[PET-OMat-S (machine-learned potential)] AgAlTa (No. 107): ΔEf = -0.05 eV per atom